First-principles data

- C12H9ClN4O3 (Cc): HSE06 calculated band gap 2.87 eV
- C5H11CuN3O3 (P-1): HSE06 calculated band gap 4.44 eV
- Ag2Br3Cl6 (C2/c): HSE06 calculated band gap 0.00 eV
- C8H12ClCu (P-1): r2SCAN+rVV10 calculated band gap 3.86 eV